Simulation summary

crystal	space group	case	method	result	expt.
rhombohedral Bi1 Pd3 S2 Tl1	R-3m, rhombohedral	-	r2SCAN	net moment 0.00 μB per atom	-
ThSiTe	P4/nmm	-	r2SCAN+rVV10	density 8.02 g/cm³; energy above competing phases 68 meV/atom; cohesive energy 5.54 eV/atom; states at Fermi level 0.19 per eV per atom	density 7.97 g/cm³ (tetragonal, powder, directly measured)
orthorhombic Pt1 Si1 Zr1	Pnma, orthorhombic	-	PBEsol, Reuss's bound at 300 K	Reuss bulk modulus at 300 K by PBEsol 193 GPa	-
orthorhombic Cu2 Te4 Ti1 Tl2	C222, orthorhombic	-	r2SCAN+rVV10	energy of formation -0.45 eV per atom	-
tetragonal Cu4 S4 Ti1	I-42m, tetragonal	-	r2SCAN	electronic permittivity by r2SCAN 9.14	-
CdPo	P42/mnm	-	r2SCAN	net moment 0.00 μB per atom	-
SrSb2O6	C2/m	-	a calculation of effective masses (r2SCAN on HSE06's structure, without spin-orbit coupling)	mean hole mass 3.92 mₑ; density-of-states mass of the electrons 0.43 mₑ; electron mass in the lightest direction 0.37 mₑ; electron mass in the heaviest direction 0.55 mₑ; electrons' distance to the next band at their edge 2.62 eV; density-of-states mass of the holes 8.13 mₑ	-
tetragonal F1 Li1	P4$_{2}$/mnm, tetragonal	-	r2SCAN, of the electrons alone, at long wavelengths	birefringence 0.003; refractive index 1.343	F1 Li1 (Fm-3m): refractive index 1.392 (single crystal, average index)
hexagonal As1 Li1 Zn1	P6$_{3}$mc, hexagonal	-	HSE06, on the structure from r2SCAN	electronic permittivity in HSE06 11.11	-
monoclinic Te3 Zr1	P2$_{1}$/m, monoclinic	-	r2SCAN+rVV10, for its lowest face	surface energy 0.20 J/m²; work function 5.01 eV	-
trigonal Ga1 N2 Na1 Zn1	P3m1, trigonal	temperature: 300	r2SCAN	free path beyond which half of the heat is carried at 300 K by the Boltzmann equation in r2SCAN 12.6 nm	-
orthorhombic Li1 N3 Si2	Cmc2$_{1}$, orthorhombic	-	rev-vdW-DF2	density 2.97 g/cm³; energy above competing phases -109 meV/atom	-
hexagonal Na1 S7 Si1 Y3	P6$_{3}$, hexagonal	-	r2SCAN+rVV10	lowest optical vibration at Γ 62 cm⁻¹; highest vibration at Γ, with the longitudinal shift 572 cm⁻¹; mean frequency of the polar vibrations 149 cm⁻¹	-
orthorhombic B2 Ru1	Pmmn, orthorhombic	-	r2SCAN+rVV10	energy of formation -0.31 eV per atom	-
orthorhombic F1 Na3 O10 P2 Ti2	Fmm2, orthorhombic	-	r2SCAN	density 3.09 g/cm³; energy above competing phases 5 meV/atom; cohesive energy 5.52 eV/atom	-
NaLaSnSe4	P21	-	HSE06	theoretical band gap 2.53 eV	-
NaSrAg2As2	P-3m1	-	r2SCAN	resistivity at 300 K 24.3 μΩ cm	-
tetragonal Al1 Cs1 H4	I4$_{1}$/amd, tetragonal	-	r2SCAN+rVV10	volume 18.3 Å³ per atom	-
Zr8Zn	P-62m	-	r2SCAN+rVV10	volume 22.1 Å³ per atom	-
tetragonal I1 La1 O4 Sb2	P4/mmm, tetragonal	-	r2SCAN+rVV10	density 6.56 g/cm³; cohesive energy 4.88 eV/atom	-
orthorhombic Ag2 Br4 Pb1	Cmmm, orthorhombic	-	r2SCAN	net moment 0.00 μB per atom	-
trigonal C2 Mo1 Ti2 Zn1	P-3m1, trigonal	-	r2SCAN	net moment 0.00 μB per atom	-
orthorhombic Rb2 S3	Cmc2$_{1}$, orthorhombic	-	r2SCAN+rVV10	change of the mean refractive index with pressure 50.15 10⁻³ per GPa; largest stress-optic coefficient 28.7 per TPa; largest acousto-optic figure of merit for longitudinal sound 71.49 10⁻¹⁵ s³/kg; largest Brillouin figure n⁷p²/ρv 1284 10⁻⁹ m² s/kg	-
rhombohedral Li1 O3 V1	R3c, rhombohedral	-	derived from perturbation theory for the dielectric response (r2SCAN)	largest principal refractive index 2.44; largest principal Born charge of V 6.37 e	-